Simulation summary

With DFT-r2SCAN, we obtain for Nb at the coincidence interface of Mo(110) with N-terminated WC-type TaN(0001) (one solute atom per 1.05 nm², matched at 15:14 surface cells, rotated by 0.4°, TaN strained by 1.4% and -0.7%) (remark: not checked against measurements; an idealized interface, with no sites tried inside the TaN; the fracture surfaces are metastable) a free-surface segregation energy from a substitutional site in bulk Mo (negative if bound) (solute on the Mo fracture surface) of -0.22 eV. Calculations on yttrium at the Σ19 (116)[1-10] symmetric tilt boundary of body-centered cubic Mo (Γ = 1/0.61 atoms/nm²) with DFT-r2SCAN (remark: not checked against measurements) yield a free-surface segregation energy from a substitutional site in bulk Mo (negative if bound) (solute left where the cleavage finds it) of -2.53 eV.